| crystal | space group | functional | ε(0) |
|---|---|---|---|
| InAlY2O6 | Cm | DFT (PBEsol) | 12.7 |